Simulation summary

formula, symmetry, functional, formation energy [eV/atom]
rhombohedral thallium arsenide (TlAs), R-3m, DFT-PBE, 0.02
trigonal lithium thallium phosphide (Li3TlP), P-3m1, DFT-r2SCAN, -0.53
tetragonal ordered LiGa0.5Al0.5Te2, I-4, DFT-r2SCAN, -0.80
ZnMoTeO6, P21212, DFT-r2SCAN, -1.67
Hg2GeO4, Fddd, DFT-HSE06, -0.91
tetragonal lutetium manganese cobalt boride (LuMnCoB2), I-4m2, DFT-r2SCAN, -0.47
ZrHg3Cd5, P31m, r²SCAN+rVV10, 0.01
Na16In4S7, Cmmm, r²SCAN+rVV10, -1.01
tetragonal intermetallic BaHg2Tl2, I4/mmm, DFT-r2SCAN, -0.38
rhombohedral bismuth nickel manganese oxide (Bi2NiMnO6), R3, r²SCAN+U, -1.50
tetragonal Bi2ClLuO4, P4/mmm, DFT-HSE06, -2.03
orthorhombic barium aluminum silicide (Ba4AlSi3), Amm2, DFT-r2SCAN, -0.46